Task: estimate the LAK on r2SCAN geometries result for BAs (F-43m) with 6.25% of the B atoms replaced by Be (2.3×10²¹ cm⁻³) (neutral dopants in a periodic supercell, undoped r2SCAN lattice parameters, without SOC) (remark: not checked against measurements).
Answer: Fermi velocity relative to that of the undoped band, corrected for supercell zone folding 0.98, spectral weight of the unfolded band at the Fermi surface 84 %, proportion of the band's wavefunction weight on Be sites at E = EF 5.6 % and contribution of the replaced host atom to the band at the Fermi surface before doping 2.8 %